When the (001) surface of Li2HOI (Pnma) (6.5 Å film) is calculated with PBE+D4 (remark: doubtful: it includes the strain energy of another functional's geometry), the E_surf is 0.26 J/m2. When the (11-20) surface of GaAlN2 (R-3m) (4.4 Å film) is calculated with LDA (remark: doubtful: it includes the strain energy of another functional's geometry), the E_surf is 3.01 J/m2. When the (100) surface plane of Ti3Sn2Sb2 (titanium tin antimonide) (C2/m) (13.1 Å film) is calculated with PET-OMat-S (machine-learned potential), the E_surf is 1.26 J/m2. When the (110) surface plane of Li4NH (I41/a) (3.4 Å film) is calculated with PET-MAD-S 1.6 (machine-learned potential), the E_surf is 0.80 J/m2.